First-principles data

monoclinic Sr7Si21N32 (Pm, no. 6), point defect Va_{Si}^0 by r2SCAN → change in total cell magnetization due to one vacancy 0.00 μB
GeS2 (Ibam) by r2SCAN → D_calc 2.67 g cm⁻³, energy above the convex hull of competing phases 29 meV/atom, cohesive energy 3.64 eV atom⁻¹; vs experiment: GeS2 (orthorhombic, Fdd2): density = 2.942 g/cm³ (287 K); GeS2 (phase not stated): cohesive energy = 3.63 eV per atom (heats of formation)
orthorhombic Ni8Al15SiO32 (Cmm2, no. 35) by r2SCAN → bulk modulus B 226 GPa
triclinic K2NaSrCaY3Mn4O16 (P-1, no. 2) by r2SCAN → ΔEf -2.69 eV atom⁻¹
rhombohedral LiSc6RuI12 (lithium scandium ruthenium iodide) (R-3, no. 148) by r2SCAN+rVV10 → site magnetic moment (max.) 0.25 μB, net magnetization 0.00 T
rhombohedral ScMgB3 (scandium magnesium boride) (R-3m, no. 166) by r2SCAN+rVV10 → V/N 11.1 Å³ per atom
tetragonal SrAg2O2 (strontium silver oxide) (P41212, no. 92) by r2SCAN → ΔEf -1.30 eV atom⁻¹
rhombohedral RbPb2BiSe4 (rubidium lead bismuth selenide) (R3m, no. 160) by r2SCAN+rVV10 → bulk modulus B 41 GPa
tetragonal Zr2Ni2Sn intermetallic (P4/mbm, no. 127), compare: mixture by RPBE against the same mixture → ΔE_RPBE vs. competing-phase mixture 25 meV/atom
cubic ScCuSb (scandium copper antimonide) (F-43m, no. 216) by r2SCAN → D_calc 6.43 g cm⁻³, energy above the convex hull of competing phases 180 meV/atom, cohesive energy 4.06 eV atom⁻¹, DOS at EF 0.48 per eV per atom
tetragonal Sr12Al14O33 (strontium aluminum oxide) (I-4, no. 82) by r2SCAN → V/N 15.8 Å³ per atom
cubic BaLa2O4 (barium lanthanum oxide) (Fd-3m, no. 227), (111)-oriented surface by r2SCAN (remark: perhaps lowered by a distortion) → surface energy σ 0.87 J/m²
HfWC2 (P63/mmc), (20-21) surface by r2SCAN → surface energy σ 3.02 J/m²
cubic Na3CaOF3 (Pm-3m, no. 221) by r2SCAN → bulk modulus B 69 GPa
Co2AlC (P4/mmm), (001) surface, slab: large by BEEF-vdW, on RPBE's structures → adsorption energy ΔE_ads of COOH calculated with the BEEF-vdW functional -0.72 eV, adsorption energy ΔE_ads of HCOO calculated with the BEEF-vdW functional -0.20 eV, BEEF-vdW adsorption energy difference (COOH minus HCOO) -0.52 eV
tetragonal W25Re3GeAs (P4mm, no. 99) by r2SCAN → computed band gap Eg 0.00 eV